First-principles data

compound, symmetry, system, theory, remark, mean outward shift of the defect site's first shell of neighbours [Å], largest shift of a host atom [Å]
Mg2Pt3Pd8, P-1, "neutral Pd monovacancy (V_Pd) (next to 2 Mg, 8 Pd and 2 Pt), supercell of 26 atoms", r2SCAN meta-GGA, -, -0.035, 0.071
TaMn4Zn, F-43m, "neutral Mn antisite on the Zn site (Mn_Zn), supercell of 24 atoms", DFT (PBEsol), doubtful, -0.005, 0.013
PtPd5Ag4, P4/mmm, "neutral Pt monovacancy (V_Pt), supercell of 40 atoms", r2SCAN meta-GGA, -, -0.063, 0.105
Ta2Mo2S7Te, P3m1, "neutral Mo monovacancy (V_Mo) (site 1 of 2), supercell of 36 atoms", r2SCAN+D3(BJ), -, 0.043, 0.327